DFT results

At the ωB97X-D3(BJ) level, gaseous Al(SiH3)Cl2⁺ (doublet, cation of: dichloro(silyl)aluminium) shows an Al–Si distance of 2.764 Å, a center–ligand internuclear distance R(Al–Cl) of 2.027 Å, a ∠Cl–Al–Cl of 146 ° and a Cl–Al–Si angle of 107 °.

According to ωB97X-D3(BJ), the gas-phase reaction Al(CH3CH(CH3)O)(CH3)2 + SiH(OSiH3)3 → Al(Si(OSiH3)3)(CH3)2 + CH3CH(CH3)OH (second reactant: a molecular model of a hydride; surface modeled: silica) (remark: the new group bends back onto the metal, which a surface may not allow) has a newly formed Al–Si bond distance in product 1 of 2.45 Å, a Mayer bond order (MBO) of the newly formed Al–Si bond in the first product of 0.83 and a net atomic charge of Al in the first product by Hirshfeld partitioning of 0.43 e.